compound & space group & case & method & volume [Å³ per atom] \\
\hline
HgCu$_{3}$S$_{3}$ & P$\bar{4}$m2 & no spin & DFT-r2SCAN & 18.3 \\